HSE06 hybrid DFT gives WPt in Pmma a computed band gap of 0.00 eV.